Re3Se4Te2 in P-3m1
functional: rVV10
average DOS within approximately ±0.2 eV of the Fermi level: 0.814 states/eV per atom

WPtCd in P4/nmm, +3% biaxial strain in the (001) plane
functional: HSE06 hybrid DFT
average DOS within approximately ±0.2 eV of the Fermi level: 0.449 states/eV per atom
strain energy: 34.54 meV atom⁻¹
average in-plane stress (tensile positive): 9.626 GPa

SnAuPd2 in Fm-3m, cubic
functional: r2SCAN meta-GGA
average DOS within approximately ±0.2 eV of the Fermi level: 0.370 states/eV per atom
mean carrier speed at the Fermi energy: 9.906 10⁵ m/s

CsCl-type LiPd in Pm-3m, cubic
functional: DFT-LDA
average DOS within approximately ±0.2 eV of the Fermi level: 0.351 states/eV per atom
mean carrier speed at the Fermi energy: 7.542 10⁵ m/s
intraband plasma frequency ω_p (isotropic average): 7.401 eV
direction-averaged ρλ: 8.397 10⁻¹⁶ Ω m²